Simulation summary

With GGA-PBEsol, we obtain for NaInO2 (space group #166) a mean atomic volume of 12.5 Å3/atom.

With PET-OMAD-S (machine-learned potential), we obtain for NbP (space group #109) (-0.8% [110] uniaxial strain) a mean atomic volume of 15.5 Å3/atom.

With GGA-PBEsol, we obtain for Ca3MgF8 (space group #65) ((010) plane strained biaxially by -1%) a calculated smallest direct gap of 6.737 eV.

Calculations on PtBi2 (space group #157) with r²SCAN (remark: doubtful: it includes the strain energy of another functional's geometry) yield a relative energy E_rel (reference: Pa-3 structure) of 55.57 meV per atom.

Calculations on InLiO (space group P4/mmm) with LDA yield a D(E) averaged from about 0.4 eV below to about 0.4 eV above E_F of 0.155 states/eV per atom.

With LDA, we obtain for NbMo2 (space group P-3m1) a D(E) averaged from about 0.2 eV below to about 0.2 eV above E_F of 0.525 states/eV per atom and an average Fermi velocity of 8.114 10⁵ m/s.

Calculations on ThCoAl4 (space group #63) with r²SCAN yield a density of 6.179 g/cm^3, a nearest-neighbor distance averaged over all atoms of 2.574 angstrom, an a of 4.090 angstrom, a b-axis lattice constant of 15.67 angstrom, a unit-cell parameter c of 6.691 angstrom and a d_avg (Al site to first-shell neighbours) of 2.836 angstrom.

Calculations on HfSTe (space group #160) with HSE06+D3(BJ)-ATM yield a calculated smallest direct gap of 1.371 eV.

With PBE+D3(BJ), we obtain for CuSnO2 (space group #129) a density of 6.165 g/cm^3, a nearest-neighbor distance averaged over all atoms of 2.021 angstrom, an a of 3.822 angstrom, a unit-cell parameter c of 7.900 angstrom and a mean bond length between the Cu site and its 4 nearest neighbours of 1.950 angstrom.

With GGA-PBEsol, we obtain for MgY4P4O (space group #215) an a of 5.939 angstrom, a density of 4.120 g/cm^3 and a nearest-neighbor distance averaged over all atoms of 2.295 angstrom.

With GGA-PBEsol, we obtain for CoNi3Al4 (space group #229) ((001) plane strained biaxially by +1%) a mean atomic volume of 11.7 Å3/atom.

Calculations on Al3B3N5P (space group #38) with rev-vdW-DF2 yield a calculated energy gap of 0.00 eV.

Calculations on Cd5S2Se2Te (space group #119) ((100) plane strained biaxially by +1.5%) with GGA-PBEsol yield a unit-cell parameter c of 30.64 angstrom, a density of 5.342 g/cm^3, a nearest-neighbor distance averaged over all atoms of 2.611 angstrom, a shortest S nearest-neighbour distance of 2.559 angstrom, a maximum distance from S to its first-shell neighbors of 2.576 angstrom and an out-of-plane strain ε_⊥ for the (100) orientation of -1.431 %.

Calculations on InGaAlAs3 (space group P3m1) (+1.5% uniaxial strain along [11-20]) with PBE+D3(BJ) (remark: doubtful: the gap is so narrow that the bands may be crossed or inverted) yield a calculated smallest direct gap of 0.072 eV.

Calculations on AuSe2NbO7 (space group #63) with SCAN yield a calculated energy gap of 0.80 eV.

Calculations on Co3NiSi8 (space group #65) (10 GPa) with GGA-PBEsol yield an a of 7.402 angstrom, a b-axis lattice constant of 10.49 angstrom, a unit-cell parameter c of 3.704 angstrom, a density of 5.314 g/cm^3, a nearest-neighbor distance averaged over all atoms of 2.259 angstrom and a shortest Ni nearest-neighbour distance of 2.284 angstrom.

Calculations on Sr2PbNbO6 (space group #225) with SevenNet-l3i5 (machine-learned potential) yield a lowest optical phonon frequency at Γ (imaginary shown as negative) of -194.2 cm-1.

Calculations on ordered Ge0.5Si0.5O2 (space group #4) with MACE-MPA-0+D3(BJ) (machine-learned potential) yield a formation energy from the elements of -2.40 eV atom⁻¹.

With GGA-PBEsol, we obtain for příbramite (CuSbSe2) (space group Pnma) (remark: doubtful) a conduction-band effective mass of 0.25 m_0.

With PET-OMat-S+D3(BJ) (machine-learned potential), we obtain for K2AgGaF6 (space group #225) a Voigt–Reuss–Hill shear modulus of 13.27 GPa, a Young's modulus (Voigt–Reuss–Hill average) of 36.65 GPa, a stiffness matrix element C11 of 86.82 GPa, a stiffness matrix element C12 of 33.79 GPa, a stiffness matrix element C44 of 8.01 GPa and a Poisson's ratio (Hill) of 0.381.

Calculations on MnRuCo2Sn2 (space group #164) with GGA-PBEsol yield a magnetic moment per atom of 0.87 μ_B/atom.

With GGA-PBEsol, we obtain for GeSb2Se2Te2 (space group #44) (1 GPa) an a of 5.775 angstrom, a b-axis lattice constant of 5.850 angstrom, a unit-cell parameter c of 11.55 angstrom, a density of 6.207 g/cm^3, a nearest-neighbor distance averaged over all atoms of 2.719 angstrom and a shortest Sb nearest-neighbour distance of 2.599 angstrom.

With PET-OMat-S (machine-learned potential), we obtain for Sb2VFeO6 (space group #146) (remark: not the ground state) a mean atomic volume of 13.7 Å3/atom.

Calculations on half-Heusler TaFeSb (space group #216) with r²SCAN (remark: without LO-TO splitting) yield an ω_max(Γ) of 274 cm-1.

With SevenNet-0+D3(BJ) (machine-learned potential), we obtain for ordered Mg0.5Zn0.5O (space group #115) a mean atomic volume of 12.1 Å3/atom.

Calculations on Ga2Al2N3As (space group #6) (uniaxial [100] strain of +2%, laterally clamped) with GGA-PBEsol yield a nearest-neighbor distance averaged over all atoms of 1.994 angstrom, a shortest Al nearest-neighbour distance of 1.855 angstrom and a maximum distance from Al to its first-shell neighbors of 2.009 angstrom.

Calculations on CsAgO (space group I4/mmm) (+1% biaxial strain in the (001) plane) with PET-MAD-S 1.6 (machine-learned potential) yield an elastic strain energy of 0.766 meV per atom and a ⟨σ_∥⟩ (tension positive) of 0.434 GPa.

Calculations on Na2PtO2 (space group #71) (+0.5% [001] uniaxial strain) with GGA-PBE yield a static ε_r of 9.4.

Calculations on Ni3Cu3InSn (space group #25) with AM05 yield a D(E) averaged from about 0.2 eV below to about 0.2 eV above E_F of 0.799 states/eV per atom and a maximum atom-resolved spin moment of 0.000 μB.

With GGA-PBE, we obtain for CaBaTi2O6 (space group P4/mmm) (remark: doubtful) a hole eff. mass (directional harmonic avg.) of 1.194 m_0.

Calculations on TiCoPt3Si10 (space group R3m) with PET-OMat-S (machine-learned potential) yield a mean atomic volume of 15.7 Å3/atom.

With LDA, we obtain for ScFeGe (space group P-62m) (+1% biaxial strain in the (10-10) plane, other dimensions held) a magnetic moment per atom of 0.56 μ_B/atom.